DFT-PBE run on ZrGe2SiO8 (C2/m), Bi replacing Zr, 1 in 4 (remark: doubtful: it includes the strain energy of another functional's geometry) finished: substitution energy = 8.42 eV